Computed values

DFT (PBEsol) run on Cu3In5 (Pm), -0.5% biaxial strain in the (001) plane finished: atomic volume = 19.6 Å3/atom
PBEsol+D3(BJ) run on Au2BiAsO8 (C2) finished: average electron effective mass = 1.46 m_0